DFT results

With GGA-PBEsol, we obtain for the (10-10) surface of La3CoAl3Si2 [P-62m] (6.1 Å film) a work function of 3.11 eV.

Calculations on the (1 0 0) surface plane of Cs2BaI4 [C2/m] (13.4-Å-thick slab) with HSE yield a surface energy of 0.07 J/m2.

Calculations on Ag3SnSb [P2_1/m] with r²SCAN yield a volume of 21.5 Å³/atom.

With AM05, we obtain for the (001) surface of VNbO4 [C2/m] (18.7 Å film) a work function of 3.78 eV.